Simulation summary

Formula & Space group & Case & Functional & Remark & Result \\
\hline
germanium (Ge) & - & substitutional iridium dopant, in its lowest form at each charge & DD-r2SCAN & - & lowest principal value of the force dipole tensor at defect charge q = 0 (positive when it dilates the crystal) -4.2 eV; median of the three elastic dipole tensor eigenvalues for the defect with charge 0 (positive when the crystal tends to expand) -3.3 eV; largest principal value of the elastic dipole tensor in charge state 0 (positive for lattice expansion) 3.6 eV \\
(Al, F) co-substituted perovskite SrZrO$_{3}$ (1 Al on Zr sites and 1 F on O sites per 8 formula units) & - & lowest arrangement found, stress-free, space group P1, pseudocubic axes a ≤ b ≤ c & DFT-PBEsol & the same calculation in r2SCAN+rVV10 missed its lab check; the cell is polar, so this may be a frozen ferroelectric's response & soft TO mode frequency for E ∥ a 222 1/cm; soft-mode frequency ω$_{s}$ in the b direction 209 1/cm; wavenumber of the soft transverse optical phonon polarised along c 201 1/cm; relative contribution of the soft mode to the lattice dielectric constant along a 0.08; soft-mode share of the b-axis lattice permittivity 0.09; soft-mode share of the c-axis lattice permittivity 0.10 \\
initially clean Al(111) with 14.5 O atoms added per nm² & - & recoil ejection of O from the surface, kick along the outward normal to the O atom, which has 3 O-Al bonds to the surface and is outermost, 0.83 nm² cell at 0 K, one trajectory after a recoil of 11.43 eV & r2SCAN molecular dynamics & - & kinetic energy of O along the surface normal at t = 56.41 fs 1.35 eV \\
α-cristobalite SiO$_{2}$(101) with a single-silanol density of 4.9 nm⁻² & - & band of the Si-O stretch of O bonded to Hf and Si (mixed with the Hf-O stretch of O bonded to Hf and Si; one mode per cell) at the reacting site before the step O-HfCl3* + H2O2 → O-HfCl2(OOH)* + HCl (earlier: HfCl4 binds at O-H and loses Cl as HCl), 1.6 nm² cell & r2SCAN+rVV10 & not checked against measurements & per-cell infrared absorption intensity for light polarized normal to the surface 340 km/mol \\
hydroxylated ($\bar{1}$11) face of monoclinic-phase HfO$_{2}$ bearing 2.3 terminal and 2.3 bridging OH groups per square nanometer & - & Cl atom (bonded to Ge, and to Hf of the surface) of intact adsorbed GeCl4, coverage 0.76 per nm² & HSE06 ΔSCF on r2SCAN+rVV10 geometries & not checked against measurements; at best metastable, as a reacted form is lower & Cl 2p3/2 binding energy shift relative to Cl bonded to Ge in gas-phase GeCl$_{4}$ -2.75 eV \\
wurtzite AlN & P63mc & Be on Al's site next to Be on Al's site, charge -1, spin 1/2, about Cs symmetry, nucleus: N with 4 Al at 1.88 to 1.91 Å, 2.89 Å from the atom with the most spin, mean of 2 alike & DFT-HSE06 & - & N$_{p}$↑ − N$_{p}$↓ in the atom's PAW sphere 0.023 electrons \\
vitreous SnO$_{2}$ & - & reaction Sn-O + H2O → Sn-OH + H-O of one molecule with one Sn-O bond, at one 1.93 Å bond picked for a low transition state, with the attacked Sn bonded to 5 O, and the leaving O to 2 Sn at an angle of 128° to the bond, with the molecule beside it, before it reacts & r2SCAN+rVV10 & a learned potential made the glass & Sn–O distance (attacked atom to leaving atom) 2.00 Å; distance between the attacked Sn and the O of the molecule 2.11 Å; distance between the O of the molecule and the transferred H 1.03 Å; O···H distance (leaving atom to transferred atom) 1.50 Å \\
β-Si3N4(0001) with 6.0 NH2 and 6.0 NH per nm² & - & reaction N-SiCl3* + NH2 → N-SiCl2(NH2)* + Cl (ligand's substitution by a radical; following N-H* + SiCl4 → N-SiCl3* + HCl; the grafted Si is bonded to one NH of the surface), 1.50 nm² cell & RPBE//r2SCAN+rVV10 & not checked against measurements; the surface has already gained unpaired spins & adsorption energy before reaction, E(adsorbed) − E(separated) -0.54 eV \\
HfSiO4 & I41/amd & La on Hf's site next to Ti on Hf's site, in its lowest form at each charge & HSEsol & the supercell may bias an open shell's anisotropy; not checked against measurements & biaxial strain coefficient of the formation energy ((001) plane, tensile strain positive) in charge state +1, Fermi energy at the valence-band maximum -141 meV/%; strain derivative of the defect formation energy for uniaxial stress along [100] (tensile strain positive), charge state +1, E$_{F}$ at the VBM, minimum over defect orientations -74 meV/%; maximum strain derivative of the defect formation energy over orientations, uniaxial tension along [100], charge state +1, Fermi level at the VBM -59 meV/% \\
bare Ir(111) & - & Mg atom (in C5H5Mg; bonded to 5 C, and to 3 Ir of the surface) of reacted MgCp2 (split into C5H5Mg (on Ir) and C5H5 (on Ir)), coverage 0.98 per nm² & r2SCAN ΔSCF on r2SCAN+rVV10 geometries & its lab check passed, but had no case like this; its calibration, in a metal, may not carry over; other products may be lower & Mg 2p3/2 binding energy (referenced to the Fermi level, calibrated to one measured line) 49.55 eV \\
NaCl-type GaN with 25% Zn and 8.33% W substitution on the cation sublattice & - & stress-free, one quasi-random Ga32Zn12W4N48 cell & r2SCAN+rVV10 & - & Q$_{Bader}$(Ga), mean 1.74 e; Q$_{Bader}$(Zn), mean 1.21 e; Q$_{Bader}$(W), mean 2.60 e; Q$_{Bader}$(N), mean -1.68 e \\
the reaction Ru(acac)2(CO)2* + O* → Ru(CH3C(O)CHC(CH2)O)(acac)(CO)2* + OH* on Ru(0001) precovered with 5.0 O per nm² & - & 1.59 nm² cell, acac: acetylacetonate & r2SCAN+rVV10//rev-vdW-DF2 & the same calculation in rev-vdW-DF2 missed its lab check on clean surfaces' barriers & E$_{a}$ relative to separately adsorbed reactants 1.11 eV \\